{"compound": "Zn₄Sc₅La", "space_group": "P4/mmm, No. 123", "system": "(101) slab, film 13.1 angstroms in thickness", "method": "r²SCAN+SOC", "work function [eV]": 3.57}
{"compound": "Sc3Sb2Te", "space_group": "C2/m", "system": "(010) surface, 12.3 Å film", "method": "r2SCAN", "work function [eV]": 4.01}
{"compound": "IrTi₃O", "space_group": "I4/mcm, No. 140", "system": "neutral hydrogen at an interstitial site, relative to the pure elements, supercell of 30 atoms", "method": "HSE06", "remark": "doubtful: it includes the strain energy of another functional's geometry", "defect formation energy [eV]": 0.09}
{"compound": "ordered Sr₀.₂₅Ca₁.₇₅NH", "space_group": "R3m, No. 160", "method": "r2SCAN", "energy of formation [eV/atom]": -0.92}
{"compound": "Ir₂Sc₃Mg", "space_group": "P4/mmm, No. 123", "system": "(110) slab, film 4.4 angstroms in thickness", "method": "r2SCAN", "work function [eV]": 3.53}
{"compound": "In₅Ir", "space_group": "I4/mcm, No. 140", "system": "neutral boron at an interstitial site, 24-atom simulation cell, Ir-rich chemical potentials", "method": "r2SCAN", "remark": "doubtful", "defect formation energy [eV]": 1.85}
{"compound": "ordered PbSe₀.₅Te₀.₅", "space_group": "R3m, No. 160", "system": "(112̄0) slab, film 8.7 angstroms in thickness", "method": "PBEsol", "ionization energy [eV]": 4.73}
{"compound": "2H-WS₂", "space_group": "P6₃/mmc, No. 194", "system": "two-dimensional (2D) nanosheet, 2 monolayers", "method": "r²SCAN+D3(BJ)", "remark": "doubtful", "mean electron mass [m_e]": 0.30}